Simulation summary

Crystal & Symmetry & Case & Theory & Remark & Result \\
\hline
Sn2PbGe2STe4 & P1 & - & PBEsol0 & - & strong optical absorption onset E$_{onset}$ at 10 μm⁻¹ 1.830 eV; reflectivity at 589 nm 54.94 %; n at 589 nm 6.320; k (589 nm) 1.588; n at 193 nm 1.150; k (193 nm) 1.950 \\
Sr$_{3}$Hf$_{3}$HO$_{8}$ & I4 & two widely spaced dopants & MACE-MPA-0 (machine-learned potential) & doubtful: the cell's symmetry or starting geometry may have kept it from a lower structure & energy of the pair relative to the two isolated defects 1.019 eV \\
Ti$_{2}$Hf$_{3}$C$_{3}$N$_{2}$ & R3m & - & BEEF-vdW & - & density of states N(E) averaged over approximately E$_{F}$ ± 0.4 eV 0.260 states/eV per atom \\
sodium nickel dioxide (NaNiO$_{2}$) & Pmmn & (010) surface, film thickness 11.3 Å & hybrid DFT (HSE06) & doubtful: it includes the strain energy of another functional's geometry & surface energy per unit area 0.0 J m⁻² \\
Hf$_{2}$InB$_{2}$ & Cmmm & (110) surface, film thickness 12.1 Å & MS0 & - & density of states N(E) averaged over approximately E$_{F}$ ± 0.2 eV 0.366 states/eV per atom \\
Ti$_{2}$TaSb & P4/mmm & (110) surface, film thickness 4.9 Å & DFT (r2SCAN) & - & surface energy per unit area 1.5 J m⁻² \\
Ta$_{2}$NbVO$_{10}$ & P$\bar{4}$m2 & - & TPSS & - & volume per atom 14 Å³/atom \\
cubic yttrium sesquioxide & Ia$\bar{3}$ & Pb$_\text{Y}$ (site 1 of 2), 1 in every 16 substituted & DFT (PBEsol) & - & total magnetic moment per cell 1 μ_B; largest local magnetic moment (spin contribution) 0.189 μ_B \\